First-principles data

formula  symmetry  case  functional  remark  result
amorphous Sc2O3  -  one Kr atom, at one cell's lowest site, centred 2.29 Å from the nearest atom of the undisturbed glass, closest contact Kr to Sc 2.64 Å  rev-vdW-DF2 on r2SCAN+rVV10 geometries  not checked against measurements; a learned potential made the glass; bonds of the glass change  gas insertion energy E_ins (w.r.t. the free gas, negative for binding) 2.32 eV
beta-Ga2O3  C2/m  Mn on Ga's site, octahedral Ga site, neutral, 4 unpaired electrons  PBEsol  -  Mn self-force constant along the softest principal axis 12.3 eV/Å²; on-site force constant of Mn along the intermediate principal axis 21.5 eV/Å²; maximum principal value of the onsite force-constant tensor Φ_ii of the manganese atom 22.4 eV/Å²
HBr adsorbed on the clean m-ZrO2(001) surface  -  coverage 0.93 per nm², reacted: split into Br (on Zr) and H (on O), 1 Br-H bond opened  r2SCAN+rVV10  the surface is metastable, as it has a lower form  total Bader charge on the initial adsorbate atoms -0.06 e; vacuum level shift upon adsorption 0.30 eV
Li-Ta codoped zincblende AlN with 16.7% and 16.7% of the cations replaced, respectively  -  fully relaxed, single Al32Li8Ta8N48 SQS  r2SCAN+rVV10  -  Q_Bader(Al), mean 2.49 e; Q_Bader(Ta), mean 2.47 e; Q_Bader(Li), mean 0.87 e; Q_Bader(N), mean -2.21 e